First-principles data

Formula, Space group, Theory, Remark, Calculated band-gap energy [eV], experiment
Li2Pb3PaS6, C2/m, DFT-HSE06, -, 2.11, -
CuZn3InS5, P1, DFT-HSE06, -, 2.18, -
C12H14AgF6N6P, C2/c, DFT-HSE06, -, 3.05, -
Rb3NaF4, I4/mmm, DFT-HSE06, -, 7.46, -
BaSiP2, C2/c, DFT-HSE06, -, 1.43, -
Ac2O3, P-3m1, DFT-HSE06, -, 4.94, -
CrSnO2, P63/mmc, DFT-HSE06, -, 0.00, -
β-Li2SO4, P21/c, DFT-HSE06, -, 8.14, -
BiMn2OsO8, Cmmm, DFT-HSE06, -, 0.00, -
C19H14N2O3, P-1, DFT-HSE06, -, 3.71, -
Sr2BiAlS5, Cmc21, DFT-HSE06, -, 2.82, -
Ca4ScPd5, P4/mmm, DFT-r2SCAN, -, 0.00, -
Na3Ag5Br8, R-3m, r²SCAN+rVV10, -, 1.72, -
ErNiIn, P-62m, DFT-r2SCAN, 4f levels left out, 0.00, -
manganese monosilicide, P21/c, DFT-r2SCAN, -, 0.00, "MnSi (P213): band gap = 0 eV (a metal, no gap)"
hodgkinsonite (Zn2MnSiO4(OH)2), -, DFT-HSE06, -, 2.82, -